DFT results

Sc$_{6}$MnCu$_{5}$ (Immm, #71) by r²SCAN (remark: metallic, and in good metals electrons carry most of the heat) => ratio of bulk to shear moduli (K/G) 2.28, longitudinal sound velocity 5.25 km/s, v$_{t}$ 2.76 km/s, Debye-averaged speed of sound 3.09 km/s, T$_{D}$ 355 K, minimum phonon thermal conductivity 0.89 W/(m·K)
PdLaBa2O6 (Fm-3m) by r²SCAN (remark: metallic, and in good metals electrons carry most of the heat) => ratio of bulk to shear moduli (K/G) 2.72, longitudinal sound velocity 5.41 km/s, v$_{t}$ 2.69 km/s, Debye-averaged speed of sound 3.01 km/s, T$_{D}$ 359 K, minimum phonon thermal conductivity 0.96 W/(m·K)
Ag$_{6}$Zn$_{6}$In (Immm, #71) by r²SCAN (remark: metallic, and in good metals electrons carry most of the heat) => ratio of bulk to shear moduli (K/G) 3.06, longitudinal sound velocity 3.85 km/s, v$_{t}$ 1.84 km/s, Debye-averaged speed of sound 2.07 km/s, T$_{D}$ 242 K, minimum phonon thermal conductivity 0.65 W/(m·K)
Ca$_{2}$MgPd$_{3}$Si$_{4}$ (P-4m2, #115) by r²SCAN (remark: metallic, and in good metals electrons carry most of the heat) => ratio of bulk to shear moduli (K/G) 2.89, longitudinal sound velocity 5.41 km/s, v$_{t}$ 2.63 km/s, Debye-averaged speed of sound 2.96 km/s, T$_{D}$ 336 K, minimum phonon thermal conductivity 0.86 W/(m·K)
Ni2Rh2Zn3 (C2/m) by r²SCAN (remark: metallic, and in good metals electrons carry most of the heat) => ratio of bulk to shear moduli (K/G) 3.35, longitudinal sound velocity 5.13 km/s, v$_{t}$ 2.37 km/s, Debye-averaged speed of sound 2.67 km/s, T$_{D}$ 342 K, minimum phonon thermal conductivity 1.0 W/(m·K)
Ag$_{2}$AlBS$_{4}$ (I-4, #82) by r²SCAN => ratio of bulk to shear moduli (K/G) 3.57, longitudinal sound velocity 5.17 km/s, v$_{t}$ 2.34 km/s, Debye-averaged speed of sound 2.63 km/s, T$_{D}$ 296 K, minimum phonon thermal conductivity 0.78 W/(m·K)
Ca$_{5}$Au$_{4}$Ge (P4/mmm, #123) by r²SCAN (remark: metallic, and in good metals electrons carry most of the heat) => ratio of bulk to shear moduli (K/G) 2.21, longitudinal sound velocity 3.42 km/s, v$_{t}$ 1.81 km/s, Debye-averaged speed of sound 2.03 km/s, T$_{D}$ 211 K, minimum phonon thermal conductivity 0.48 W/(m·K)
Hf$_{2}$Zn$_{2}$Ga (Cmmm, #65) by r²SCAN (remark: metallic, and in good metals electrons carry most of the heat) => ratio of bulk to shear moduli (K/G) 1.74, longitudinal sound velocity 4.48 km/s, v$_{t}$ 2.56 km/s, Debye-averaged speed of sound 2.84 km/s, T$_{D}$ 329 K, minimum phonon thermal conductivity 0.81 W/(m·K)